[HSE06] O interstitial in low-density amorphous InGaZnO4 (5.53 g/cm³), site hosting a peroxide anion at net defect charge 0, cation–O distances 1.87 Å (Ga) and 1.95 Å (Zn) for one atom, 1.96 and 2.19 Å (both Zn) for the other (remark: a learned potential made the glass; not checked against measurements, and a related check on crystals missed; the RPA puts such levels lower in energy; one site in one model; includes a lasting rearrangement of the glass): (2-/0) defect level below the bottom of the conduction band = 1.05 eV
[r2SCAN+rVV10] rutile TiO2 with 3 Sc for Ti and 1 interstitial Sc in 12 formula units, lowest arrangement found, stress-free, space group P1 (remark: not checked against measurements; the rutile cell can't hold a distortion that may lower it): ECN of Sc = 5.9, Δr_max(O) from the ideal site = 0.29 angstrom